Computed values

Q: What does r2SCAN give for PbGeF6 in R-3?
A: The electronic permittivity by r2SCAN is 2.74.

Q: What does r2SCAN give for ReAlSi in I4mm?
A: The electronic permittivity by r2SCAN is 16.58.

Q: What does r2SCAN give for rhombohedral VOF<sub>3</sub> in No. 148?
A: The electronic permittivity by r2SCAN is 2.26.

Task: estimate the r2SCAN result for orthorhombic KVWO<sub>6</sub> in No. 33.
Answer: electronic permittivity by r2SCAN 4.53

Q: What does r2SCAN give for rhombohedral MgCdZn<sub>2</sub>Te<sub>4</sub> in No. 160?
A: The electronic permittivity by r2SCAN is 6.99.

Q: What does r2SCAN give for cubic Ba<sub>6</sub>ThO<sub>8</sub> in No. 225?
A: The electronic permittivity by r2SCAN is 3.57.

Q: What does r2SCAN give for monoclinic LiVO<sub>3</sub> in No. 15?
A: The electronic permittivity by r2SCAN is 3.40.

Task: estimate the r2SCAN result for orthorhombic GeRuSe in No. 31.
Answer: electronic permittivity by r2SCAN 19.25

Q: What does r2SCAN give for CaGa2AlON3 in P3m1?
A: The electronic permittivity by r2SCAN is 4.74.

Q: What does r2SCAN give for LuHO in F-43m?
A: The electronic permittivity by r2SCAN is 4.60.

Task: estimate the r2SCAN result for rhombohedral BiGaO<sub>3</sub> in No. 161.
Answer: electronic permittivity by r2SCAN 5.51

Task: estimate the r2SCAN result for monoclinic NH<sub>4</sub>In<sub>8</sub>(PH<sub>4</sub>)I<sub>10</sub> in No. 6.
Answer: electronic permittivity by r2SCAN 6.83

Task: estimate the r2SCAN result for tetragonal Bi<sub>2</sub>Ti<sub>2</sub>O<sub>7</sub> in No. 122.
Answer: electronic permittivity by r2SCAN 6.86

Task: estimate the r2SCAN result for rhombohedral NaPbSnSbO<sub>6</sub> in No. 146.
Answer: electronic permittivity by r2SCAN 4.69

Q: What does r2SCAN give for rhombohedral LaAlF<sub>6</sub> in No. 166?
A: The electronic permittivity by r2SCAN is 2.49.

Task: estimate the r2SCAN result for BiVO4 in Pnc2.
Answer: electronic permittivity by r2SCAN 6.17

Task: estimate the r2SCAN result for orthorhombic PtHfO<sub>4</sub> in No. 65.
Answer: electronic permittivity by r2SCAN 6.25

Task: estimate the r2SCAN result for Cs4Te3S3 in P1.
Answer: electronic permittivity by r2SCAN 5.24

As measured, PbTiO3 (P4mm) has an electronic permittivity of 6.25.
Q: What does r2SCAN give for macedonite (PbTiO<sub>3</sub>)?
A: The electronic permittivity by r2SCAN is 5.94.

Task: estimate the r2SCAN result for Sc2O2S in P63/mmc.
Answer: electronic permittivity by r2SCAN 5.81

Q: What does r2SCAN give for orthorhombic CsBaP in No. 60?
A: The electronic permittivity by r2SCAN is 6.48.

Task: estimate the r2SCAN result for Al2SiO5 in Pnnm.
Answer: electronic permittivity by r2SCAN 2.66

Task: estimate the r2SCAN result for Rb3K3BaHfNb6O21 in R3.
Answer: electronic permittivity by r2SCAN 4.89

Task: estimate the r2SCAN result for CdZn2BeTe4 in P-4m2.
Answer: electronic permittivity by r2SCAN 7.55

Q: What does r2SCAN give for orthorhombic AlTeBr in No. 61?
A: The electronic permittivity by r2SCAN is 4.76.

Task: estimate the r2SCAN result for Cs3Al3OSe4S in P-1.
Answer: electronic permittivity by r2SCAN 3.33

Q: What does r2SCAN give for tetragonal ordered Sr<sub>0.5</sub>Ca<sub>0.5</sub>O in No. 123?
A: The electronic permittivity by r2SCAN is 3.53.

Q: What does r2SCAN give for CsRbMgGeTe4 in I-4?
A: The electronic permittivity by r2SCAN is 5.62.

Q: What does r2SCAN give for BaPtH3 in C2/c?
A: The electronic permittivity by r2SCAN is 6.67.

Task: estimate the r2SCAN result for tetragonal Ag<sub>2</sub>BeGeSe<sub>4</sub> in No. 82.
Answer: electronic permittivity by r2SCAN 8.04

Task: estimate the r2SCAN result for TeSeO4 in Cc.
Answer: electronic permittivity by r2SCAN 4.46

Task: estimate the r2SCAN result for tetragonal TlAgI<sub>2</sub> in No. 140.
Answer: electronic permittivity by r2SCAN 6.13